Computed values

Within transition-state theory on optB88-vdW//r2SCAN+rVV10, the reaction triazole → C2H2N3* + H* (by C-H scission; triazole = 1,2,4-triazole) on pristine W(110) (10 Pa gas pressure, 1.13 nm² cell) (remark: r2SCAN+rVV10 missed its lab check on sticking probabilities; a higher saddle may lie on the way; an upper limit; no saddle was found) is found to have a log10 of the reactive sticking coefficient at 250 °C of 0.0. Within LAK on r2SCAN geometries, an O atom (bonded to 1 In, 1 Ga and 1 Zn; 2.28 Å from the defect) at interstitial H (charge -1; as a hydroxyl; nearest metals Zn at 2.4 Å, Zn at 2.4 Å, Ga at 2.5 Å, In at 2.9 Å and Ga at 2.9 Å) in amorphous InGaZnO4 of low density (5.53 g/cm³) (remark: such values missed their lab check; a learned potential made the glass; metals trap two of the electrons, and in HSE06 such forms are almost never as stable as charge +1; includes a lasting rearrangement of the glass) is found to have a C_Q(¹⁷O) of 4.40 MHz.